Calculated properties

Calculations on Ta4N5 [I4/m] with DFT (r2SCAN) yield a bulk elastic modulus of 313 GPa.
With DFT (r2SCAN), we obtain for GdY17Ga6O36 [Cm] a calculated E_gap of 3.9 eV.
Calculations on the (001) surface of PdZrTe [P4/nmm] with DFT (r2SCAN) yield an electron work function of 4.7 eV.
With DFT (r2SCAN), we obtain for BaIrO3 [Pnma] a G of 29 GPa and a modulus of elasticity in tension of 79 GPa.
With DFT (r2SCAN), we obtain for the (103) surface of MgNi2As2 [I4/mmm] (remark: on (103), next to Ni) a r2SCAN H₂(g) dissociative chemisorption barrier of 0.79 eV, an activation barrier Ea for H₂(ads) dissociation calculated with the r2SCAN functional of 0.85 eV, a transition-state (TS) energy for H₂ splitting at the r2SCAN level of 0.79 eV and a r2SCAN energy of H₂ fragments coadsorbed on neighboring sites of 0.78 eV.
With DFT (r2SCAN), we obtain for a (310)-oriented surface of intermetallic Mg₈Rh₅ [Fd3̄m, #227] an electron work function of 3.8 eV.
Calculations on intermetallic FePt [Pmma, #51] with DFT (r2SCAN) yield a calculated density of 14.88 g cm⁻³, a decomposition energy ΔEd (compound minus competing phases) of 40 meV/atom, a cohesive energy Ec of 5.47 eV per atom and a DOS at EF of 0.52 per eV per atom. In the lab, FePt (P4/mmm) shows a density of 15.5 g/cm³ (equiatomic permanent-magnet alloy).
Calculations on the (101) surface of Ca2Al2O5 [Pmna] with DFT (r2SCAN) (remark: perhaps lowered by a distortion) yield a surface formation energy of 1.9 J/m².
Calculations on Hf₁₅Ca₁₆PoO₄₈ [P1̄, #2] with PBE0 yield an average volume per atom of 13 Å3/atom.
With DFT (r2SCAN), we obtain for La4CoNi16Ru3 [P-6] a formation energy per atom of -0.2 eV per atom.
With BEEF-vdW, we obtain for an interstitial C atom in intermetallic ZrNi₄Cd [F4̄3m, #216] a net spin moment change of the simulation cell after inserting one carbon atom of 0.00 μ_B.
With DFT (r2SCAN), we obtain for barium ruthenium oxide (Ba₆Ru₃O₁₄) [P3, #143] a calculated density of 5.43 g cm⁻³, a decomposition energy ΔEd (compound minus competing phases) of 99 meV/atom, a cohesive energy Ec of 5.22 eV per atom and a DOS at EF of 0.39 per eV per atom.
With DFT (r2SCAN), we obtain for intermetallic CoPd₅ [Cmmm, #65] a calculated density of 11.29 g cm⁻³, a cohesive energy Ec of 4.22 eV per atom and a DOS at EF of 0.79 per eV per atom.
Calculations on Ca3IrIn5 [P-62m] with DFT (r2SCAN) yield a magnetic moment of 0.0 μB/atom.
Calculations on Li2SrSiO4 [I-42m] with hybrid DFT (HSE06) yield an average volume per atom of 11 Å3/atom.
With DFT (r2SCAN), we obtain for lanthanum scandium nitride (LaScN₂) [R3̄m, #166] a calculated density of 5.95 g cm⁻³, a decomposition energy ΔEd (compound minus competing phases) of 197 meV/atom and a cohesive energy Ec of 6.04 eV per atom.
With DFT (r2SCAN), we obtain for ordered Na₀.₅Li₀.₅MgZnAlTe₄ [P4̄, #81] a G of 14 GPa and a modulus of elasticity in tension of 38 GPa.
Calculations on samarium iron silicide (SmFe₂Si₂) [I4/mmm, #139] with DFT (r2SCAN) yield a G of 71 GPa and a modulus of elasticity in tension of 180 GPa.
With DFT (r2SCAN), we obtain for intermetallic CoIr₃ [Pm3̄m, #221] a calculated density of 19.49 g cm⁻³, a decomposition energy ΔEd (compound minus competing phases) of 42 meV/atom, a cohesive energy Ec of 6.48 eV per atom and a DOS at EF of 0.90 per eV per atom.
Calculations on intermetallic Hg₂Cd [R3m, #160] with vdW-DF-cx yield a calculated E_gap of 0.0 eV.
With r2SCAN, without spin-orbit coupling, over all directions, we obtain for CdZnSeS [P2221] an average electron effective mass of 0.15 m_0.
Calculations on Al₃Zn₂Sb₃Te₂ [C2, #5] with DFT (r2SCAN) yield a static permittivity εs in the screened Coulomb potential of a point charge of 11.6.
Calculations on radium hafnium nitride (RaHfN₂) [Pna2₁, #33] with DFT (r2SCAN) yield a bulk elastic modulus of 83 GPa.
With DFT (r2SCAN), we obtain for a (213̄0)-oriented surface of intermetallic Sc₂Fe₃Al [P6₃/mmc, #194] a surface formation energy of 2.0 J/m².